protolysis of Rh(C4H6)Cp with HBr in the gas phase, yielding Rh(CH2CHCHCH2)Br + CpH
functional: ωB97M-V//ωB97X-D3(BJ)
ratio of the Eckart tunneling-corrected to the uncorrected rate constant for the highest TS at 100 °C: 1
ratio of the Eckart tunneling-corrected to the uncorrected rate constant for the highest TS at 200 °C: 1
ratio of the Eckart tunneling-corrected to the uncorrected rate constant for the highest TS at 300 °C: 1
ratio of the Eckart tunneling-corrected to the uncorrected rate constant for the highest TS at 400 °C: 1

reaction of TaHI4 with H2 to form TaH2I3 and HI in the gas phase
functional: ωB97M-V//ωB97X-D3(BJ)
ratio of the Eckart tunneling-corrected to the uncorrected rate constant for the highest TS at 100 °C: 1.2
ratio of the Eckart tunneling-corrected to the uncorrected rate constant for the highest TS at 200 °C: 1.1
ratio of the Eckart tunneling-corrected to the uncorrected rate constant for the highest TS at 300 °C: 1.1
ratio of the Eckart tunneling-corrected to the uncorrected rate constant for the highest TS at 400 °C: 1.1

reaction of MoO2I2 with H2O2 to form MoO2(OOH)I and HI in the gas phase
functional: ωB97M-V//ωB97X-D3(BJ)
ratio of the Eckart tunneling-corrected to the uncorrected rate constant for the highest TS at 100 °C: 1.6
ratio of the Eckart tunneling-corrected to the uncorrected rate constant for the highest TS at 200 °C: 1.3
ratio of the Eckart tunneling-corrected to the uncorrected rate constant for the highest TS at 300 °C: 1.2
ratio of the Eckart tunneling-corrected to the uncorrected rate constant for the highest TS at 400 °C: 1.2

exchange reaction NbBr5(g) + SiH2I2(g) → NbBr4I(g) + SiH2BrI(g)
functional: ωB97M-V//ωB97X-D3(BJ)
ratio of the Eckart tunneling-corrected to the uncorrected rate constant for the highest TS at 100 °C: 1
ratio of the Eckart tunneling-corrected to the uncorrected rate constant for the highest TS at 200 °C: 1
ratio of the Eckart tunneling-corrected to the uncorrected rate constant for the highest TS at 300 °C: 1
ratio of the Eckart tunneling-corrected to the uncorrected rate constant for the highest TS at 400 °C: 1

gas-phase oxidative addition of CH3CH2I to Ni(PF3)3 to form Ni(C2H5)I(PF3)3
functional: ωB97M-V//ωB97X-D3(BJ)
ratio of the Eckart tunneling-corrected to the uncorrected rate constant for the highest TS at 100 °C: 1.1
ratio of the Eckart tunneling-corrected to the uncorrected rate constant for the highest TS at 200 °C: 1.1
ratio of the Eckart tunneling-corrected to the uncorrected rate constant for the highest TS at 300 °C: 1
ratio of the Eckart tunneling-corrected to the uncorrected rate constant for the highest TS at 400 °C: 1

the gas-phase ligand exchange SnH3(CH3) + AlH3 → SnH4 + AlH2(CH3)
functional: ωB97M-V//ωB97X-D3(BJ)
ratio of the Eckart tunneling-corrected to the uncorrected rate constant for the highest TS at 100 °C: 1.1
ratio of the Eckart tunneling-corrected to the uncorrected rate constant for the highest TS at 200 °C: 1
ratio of the Eckart tunneling-corrected to the uncorrected rate constant for the highest TS at 300 °C: 1
ratio of the Eckart tunneling-corrected to the uncorrected rate constant for the highest TS at 400 °C: 1

the gas-phase protolysis WHBr4 + H2 → WH2Br3 + HBr
functional: ωB97M-V//ωB97X-D3(BJ) (ωB97X-V for some structures)
ratio of the Eckart tunneling-corrected to the uncorrected rate constant for the highest TS at 100 °C: 1.3
ratio of the Eckart tunneling-corrected to the uncorrected rate constant for the highest TS at 200 °C: 1.2
ratio of the Eckart tunneling-corrected to the uncorrected rate constant for the highest TS at 300 °C: 1.1
ratio of the Eckart tunneling-corrected to the uncorrected rate constant for the highest TS at 400 °C: 1.1

the gas-phase oxidative addition Rh(EtCp) + HF → RhH(EtCp)F
functional: ωB97M-V//ωB97X-D3(BJ)
κ_Eckart (singlet path, highest TS, 100 °C): 1.6
κ_Eckart (singlet path, highest TS, 200 °C): 1.4
κ_Eckart (singlet path, highest TS, 300 °C): 1.2
κ_Eckart (singlet path, highest TS, 400 °C): 1.2

the gas-phase ligand exchange InCl3 + SiH(CH3)3 → InHCl2 + SiCl(CH3)3
functional: ωB97M-V//ωB97X-D3(BJ)
ratio of the Eckart tunneling-corrected to the uncorrected rate constant for the highest TS at 100 °C: 1
ratio of the Eckart tunneling-corrected to the uncorrected rate constant for the highest TS at 200 °C: 1
ratio of the Eckart tunneling-corrected to the uncorrected rate constant for the highest TS at 300 °C: 1
ratio of the Eckart tunneling-corrected to the uncorrected rate constant for the highest TS at 400 °C: 1

exchange reaction Nb(C2H5)F4(g) + Zn(C2H5)2(g) → Nb(C2H5)2F3(g) + Zn(C2H5)F(g)
functional: ωB97M-V//ωB97X-D3(BJ)
ratio of the Eckart tunneling-corrected to the uncorrected rate constant for the highest TS at 100 °C: 1
ratio of the Eckart tunneling-corrected to the uncorrected rate constant for the highest TS at 200 °C: 1
ratio of the Eckart tunneling-corrected to the uncorrected rate constant for the highest TS at 300 °C: 1
ratio of the Eckart tunneling-corrected to the uncorrected rate constant for the highest TS at 400 °C: 1

exchange reaction GeH(CH2CH3)3(g) + Zn(C2H5)2(g) → Ge(CH2CH3)4(g) + ZnH(C2H5)(g)
functional: ωB97M-V//ωB97X-D3(BJ)
ratio of the Eckart tunneling-corrected to the uncorrected rate constant for the highest TS at 100 °C: 1
ratio of the Eckart tunneling-corrected to the uncorrected rate constant for the highest TS at 200 °C: 1
ratio of the Eckart tunneling-corrected to the uncorrected rate constant for the highest TS at 300 °C: 1
ratio of the Eckart tunneling-corrected to the uncorrected rate constant for the highest TS at 400 °C: 1

gas-phase reaction Ru(acac)2(CO)2 + C6H5OH → Ru(OC6H5)(acac)(CO)2 + Hacac, second reactant: a molecular model of a phenolic hydroxyl; surface modeled: an oxidised carbon mask, or a resist; Hacac: acetylacetone (enol), acac: acetylacetonate
functional: ωB97M-V//ωB97X-D3(BJ)
ratio of the Eckart tunneling-corrected to the uncorrected rate constant for the highest TS at 100 °C: 1
ratio of the Eckart tunneling-corrected to the uncorrected rate constant for the highest TS at 200 °C: 1
ratio of the Eckart tunneling-corrected to the uncorrected rate constant for the highest TS at 300 °C: 1
ratio of the Eckart tunneling-corrected to the uncorrected rate constant for the highest TS at 400 °C: 1